When Hf2 Mn9 Zr1 in R-3m, No. 166 is calculated with r2SCAN meta-GGA, the NN Mn–Mn separation is 2.51 Å, the distance between the nearest hafnium and manganese atoms is 2.91 Å and the distance between the nearest zirconium and manganese atoms is 2.98 Å.

We ran r²SCAN shifted to the HSE06 gap on orthorhombic perovskite BaPbO3 and found that its index of refraction along a at a wavelength of 589 nm is 2.31, its refractive index along the b axis at 589 nm is 2.35 and its refractive index along the c axis at 589 nm is 2.37.

When Zr3Ir2CuZnGa2 in Amm2 is calculated with r2SCAN meta-GGA, the optical absorption per unit volume of a small spherical particle in water between 400 and 700 nm is 12 μm²/μm³ and the optical absorption per unit volume of a small spherical particle in water between 700 and 1350 nm is 3.7 μm²/μm³.

We ran r2SCAN meta-GGA on Ca2IrGa3 in P63/mmc and found that its ρ × λ (worst axis) is 21.7 ×10⁻¹⁶ Ω m².

When Y2ZnRhO6 in P21/c is calculated with r2SCAN meta-GGA, the average Bader volume per Y atom is 12.0 Å³, the average Bader volume per Zn atom is 8.2 Å³, the average Bader volume per Rh atom is 10.7 Å³ and the average Bader volume per O atom is 11.9 Å³.

When Cr4 Te8 V1 in P-3m1, No. 164 is calculated with r²SCAN+rVV10, the plasma frequency is 1.93 eV, the rms Fermi velocity ⟨v_F²⟩^(1/2) is 3.58 ×10⁵ m/s, the interconnect figure of merit ρλ is 51.3 ×10⁻¹⁶ Ω m², the ω_p,min is 1.86 eV, the plasma frequency along the direction where it is highest is 1.97 eV and the electrical resistivity times electron mean free path (ρ·λ) for transport along the best axis is 50.0 ×10⁻¹⁶ Ω m².

We ran r2SCAN meta-GGA on Ac1 Cl1 H2 O2 in P2_1/m, No. 11 and found that its hole mass along the b-axis is 1.1 m0, its hole effective mass at 3° from the c* axis is 2.0 m0 and its hole effective mass at 3° from the a axis is 2.6 m0.

We ran r²SCAN+rVV10 on Cs1 Sc1 Se2 in R-3m, No. 166 and found that its electron effective mass in the ab plane is 0.52 m0 and its conduction-band effective mass along c is 0.69 m0.